{"formula": "In2ZrCl6", "sg": "C2/m", "case": "(001) surface, 17.2 Å film", "xc": "SOGGA", "electron affinity [eV]": 4.16}
{"formula": "cubic SnRh₃", "sg": "Pm3̄m", "xc": "WC", "density of electronic states g(E) within roughly 0.2 eV on either side of the Fermi level [states/eV per atom]": 1.094, "average v_F [10⁵ m/s]": 3.145}
{"formula": "tetragonal GaInMg₂Ba", "sg": "I4mm", "case": "neutral Cᵢ, supercell size: 25 atoms, reference: pure elements", "xc": "DFT-r2SCAN", "ΔE_f [eV]": 1.89}
{"formula": "tetragonal Ti₆C₂N", "sg": "P4₂/mnm", "case": "(100) surface plane, 5.0 Å slab", "xc": "HISS", "density of electronic states g(E) within roughly 0.2 eV on either side of the Fermi level [states/eV per atom]": 0.465}
{"formula": "BaTiF₆ (barium hexafluorotitanate)", "case": "(112̄0)-oriented slab, ~7 Å thick", "xc": "DFT (LDA)", "calculated VBM–CBM gap [eV]": 4.81}
{"formula": "rhombohedral Al₂CuAg₂", "sg": "R3̄m", "case": "(101̄1) surface plane, 7.4 Å slab", "xc": "HISS", "remark": "doubtful: it includes the strain energy of another functional's geometry", "surface energy γ [J/m2]": 1.03}
{"formula": "rhombohedral Al₂PtBa₂", "sg": "R3̄m", "case": "(112̄0) surface plane, 4.3 Å slab", "xc": "DFT (LDA)", "E_vac − E_F [eV]": 1.78}
{"formula": "Mg4Pt2GaGe", "sg": "P-6m2", "case": "(11-20) surface, 10.9 Å film", "xc": "DFT-r2SCAN", "surface energy γ [J/m2]": 1.18}
{"formula": "orthorhombic SnBa₂Ge", "sg": "Amm2", "case": "(010) surface plane, 10.3 Å slab", "xc": "r²SCAN+rVV10", "density of electronic states g(E) within roughly 0.2 eV on either side of the Fermi level [states/eV per atom]": 0.700}
{"formula": "tetragonal Al₂NiIr₂MnTi₂", "sg": "P4̄m2", "case": "Fe_Ni, 1/4 substitution", "xc": "DFT-PBEsol", "density of electronic states g(E) within roughly 0.4 eV on either side of the Fermi level [states/eV per atom]": 0.502}
{"formula": "rhombohedral Ga₄Rh₂IrSr", "sg": "R3̄m", "case": "(101̄0) surface plane, 4.8 Å slab", "xc": "DFT-PBEsol", "density of electronic states g(E) within roughly 0.2 eV on either side of the Fermi level [states/eV per atom]": 0.635}
{"formula": "Ca3CrN3", "sg": "Cmcm", "xc": "PBEsol+DMFT", "largest persistent d-electron local moment in the paramagnet [μB]": 0.954, "maximum instantaneous local moment of a d shell [μB]": 1.837, "mass enhancement m*/m": 3.607}
{"formula": "CuSe2Cl", "sg": "P21/c", "case": "sheet, 1 layer", "xc": "PBEsol+D3", "IP [eV]": 5.53}
{"formula": "trigonal SiBi₄Te₇", "sg": "P3̄m1", "case": "Sb_Bi (site 1 of 2), 1/16 substitution", "xc": "DFT (LDA)", "substitutional energy [eV]": 0.20}
{"formula": "rhombohedral LaOH", "sg": "R3̄m", "case": "neutral V_H, supercell size: 24 atoms, reference: pure elements", "xc": "DFT-PBEsol", "ΔE_f [eV]": 1.31}
{"formula": "Y2TeSe", "sg": "P4mm", "case": "(110) surface, 5.8 Å film", "xc": "DFT-r2SCAN", "surface energy γ [J/m2]": 0.38}
{"formula": "trigonal Ni₈Co₂MnFe", "sg": "P3̄1m", "xc": "MACE-MPA-0 (machine-learned potential)", "C44 [GPa]": 67.16, "largest normal-mode wavenumber at the simulation cell's Brillouin-zone center [cm-1]": 265.5, "ν_VRH": 0.306, "longitudinal wave speed c_L in a polycrystal [km s⁻¹]": 5.788, "transverse wave speed c_T in a polycrystalline solid [km s⁻¹]": 3.059, "Debye temperature derived from elastic moduli [K]": 455.0}
{"formula": "tetragonal NbTaS₄", "sg": "I4₁md", "xc": "DFT (LDA)", "remark": "doubtful: it includes the strain energy of another functional's geometry", "E_f [eV atom⁻¹]": -1.03}
{"formula": "NaNbO3", "sg": "Pmc21", "case": "neutral O vacancy (site 1 of 4), 40-atom cell", "xc": "DFT-PBEsol", "remark": "doubtful", "total spin magnetic moment of the cell [μB]": 0.222, "largest local magnetic moment (spin contribution) [μB]": 0.009}
{"formula": "orthorhombic AlGa₂P₃", "sg": "C222", "xc": "DFT (LDA)", "remark": "doubtful: it includes the strain energy of another functional's geometry", "E_f [eV atom⁻¹]": -0.46}
{"formula": "Ba2SeTe", "sg": "Pmmn", "case": "(010) surface, 13.5 Å film", "xc": "SCAN+rVV10", "IP [eV]": 4.39}
{"formula": "MgAl2O4 spinel", "sg": "Fd-3m", "case": "Pt substituting for Mg, 1 in 8", "xc": "TASK", "total spin magnetic moment of the cell [μB]": 1.994, "largest local magnetic moment (spin contribution) [μB]": 1.367}
{"formula": "SrPdSi", "sg": "P213", "case": "(001) surface, 9.7 Å film", "xc": "vdW-DF", "E_vac − E_F [eV]": 2.86}
{"formula": "PtS", "sg": "P42/m", "case": "Co substituting for Pt (site 3 of 3), 12.5% Co", "xc": "DFT-HSE06", "lattice parameter along the a axis [Å]": 6.409, "lattice constant c [Å]": 6.578, "mean distance between the dopant and its 4 nearest neighbours [Å]": 2.301, "ΔV_atom/V_atom [%]": -0.999}
{"formula": "cubic Zn₄PdSc", "sg": "F4̄3m", "case": "neutral V_Zn, 24-site supercell", "xc": "DFT-r2SCAN", "remark": "doubtful", "density of electronic states g(E) within roughly 0.4 eV on either side of the Fermi level [states/eV per atom]": 0.551}
{"formula": "monoclinic RbSb", "sg": "P2₁/c", "case": "(010) surface plane, 7.2 Å slab", "xc": "DFT-PBEsol", "surface energy γ [J/m2]": 0.30}
{"formula": "trigonal InAuY", "sg": "P31m", "case": "neutral V_Au (next to 6 In and 3 Y), supercell size: 27 atoms, reference: pure elements", "xc": "DFT-HSE06", "remark": "doubtful: it includes the strain energy of another functional's geometry", "ΔE_f [eV]": 1.70}
{"formula": "tetragonal MgCaSb", "sg": "I4/mmm", "case": "Hf_Ca, 1/18 substitution", "xc": "DFT (LDA)", "remark": "doubtful: it includes the strain energy of another functional's geometry", "substitutional energy [eV]": 1.78}
{"formula": "hexagonal Zn₂Ag₃La", "sg": "P6/mmm", "case": "neutral Ag_Zn, 36-site supercell", "xc": "DFT-r2SCAN", "average outward relaxation of the first-neighbor shell around the defect [Å]": 0.070, "maximum host-atom displacement [Å]": 0.077}
{"formula": "Ga₃Co₄V", "case": "(100)-oriented slab, slab thickness ca. 8 Å, Miller indices {110} referred to the underlying cubic lattice", "xc": "MVS", "remark": "doubtful", "net magnetization [μB/atom]": 0.24}
{"formula": "Si2GeSn", "sg": "Pmm2", "case": "B substituting for Si (next to 2 Ge and 2 Si), under +1.5% of biaxial strain in the (001) plane ({001} on the underlying tetragonal axes), 6.25% B", "xc": "AM05", "calculated gap between the highest occupied and lowest unoccupied levels [eV]": 0.000}
{"formula": "monoclinic PtSSe", "sg": "C2/m", "case": "nanosheet, 3 monolayers", "xc": "HSE06+D3", "calculated VBM–CBM gap [eV]": 1.22}